Computed values

When trigonal BaBeSbH [P3m1] (on the lattice of SrBeSbH) is calculated with DFT-r2SCAN, the lowest optical phonon at the zone centre (negative if imaginary) is 129.0 cm⁻¹, the mean electronic relative permittivity is 9.360, the long-wavelength refractive index (mean over directions) is 3.059 and the birefringence (extraordinary less ordinary index) is -0.268.
When trigonal Cu2CrO2 [P-3m1] is calculated with DFT-PBEsol (remark: not the ground state), the lowest optical phonon at the zone centre (negative if imaginary) is 76.43 cm⁻¹.